Simulation summary

Compound & Space group & System & Method & Remark & Surface energy per unit area [J/m2] & experimental value \\
\hline
Sr2CaSn5 & Cmcm & (111) surface & r²SCAN & - & 0.49 & - \\
(100)-oriented RaP$_8$ surface & P$\bar{1}$, triclinic & - & r²SCAN & - & 0.49 & - \\
ZrNi4As2 & P42/mnm & (211) surface & r²SCAN & - & 1.52 & - \\
Fe5SiB2 & I4/mcm & (114) surface & r²SCAN & - & 2.48 & - \\
(112)-oriented Th$_4$ZnGa$_3$ surface & Imm2, orthorhombic & - & r²SCAN & - & 1.18 & - \\
(001)-oriented Ba$_2$Pd$_2$Sn surface & Immm, orthorhombic & - & r²SCAN+rVV10 & - & 0.69 & - \\
(10$\bar{1}$3)-oriented Y$_2$ZrN$_3$ surface & P$\bar{3}$m1, trigonal & - & GGA-PBEsol & - & 1.67 & - \\
(100)-oriented half-Heusler ThNiSn surface & - & spin-unpolarized & r²SCAN & may be polar & 1.32 & - \\
Sn4SbTe3 & I4/mmm & (001) surface & r²SCAN+rVV10 & - & 0.38 & - \\
(40$\bar{1}$)-oriented Ta$_5$W surface & C2/m, monoclinic & - & r²SCAN+rVV10 & - & 3.22 & - \\
(001)-oriented Sc$_4$TiN$_5$ surface & I4/m, tetragonal & - & r²SCAN & - & 1.35 & - \\
(201)-oriented Sc$_4$Sb$_3$Te surface & Cmmm, orthorhombic & - & r²SCAN & - & 0.52 & - \\
(110)-oriented Pb$_2$WO$_5$ surface & C2/m, monoclinic & - & r²SCAN & - & 0.31 & - \\
SmFe2Ge2 & I4/mmm & (104) surface & r²SCAN & - & 1.35 & - \\
MgHg3Se4 & P-43m & (310) surface & r²SCAN & perhaps lowered by a distortion & 0.24 & - \\
(012)-oriented CuGeON surface & Pmc2$_1$, orthorhombic & - & r²SCAN & may be polar & 1.17 & - \\
(001)-oriented HgAu$_2$SiTeSe$_3$ surface & Cm, monoclinic & - & r²SCAN+rVV10 & - & 0.21 & - \\
Ti4WC5 & I4/m & (001) surface & r²SCAN & - & 1.60 & - \\
Na4SiO4 & P-1 & (101) surface & r²SCAN & - & 0.60 & - \\
(01$\bar{1}$2)-oriented Sc$_2$CoCuSn$_2$ surface & P3m1, trigonal & - & r²SCAN+rVV10 & - & 1.46 & - \\
ErMnAl & Imma & (211) surface & r²SCAN & - & 1.50 & - \\
(20$\bar{1}$)-oriented CdAl$_4$P$_4$Se surface & Cm, monoclinic & - & r²SCAN & may be polar & 1.04 & - \\
burnt lime (CaO) & P6$_3$/mmc, hexagonal & (21$\bar{3}$0) face & r²SCAN+rVV10 & - & 1.00 & CaO (Fm-3m): mean surface energy 1.37 J/m² (powder, 296 K, surface enthalpy from heat of solution, heat of dissolution) \\
hexagonal Tm₃NiRhIn₄ intermetallic & P6̄ & (101̄1) slab, spin polarisation off & r²SCAN+rVV10 & - & 1.54 & - \\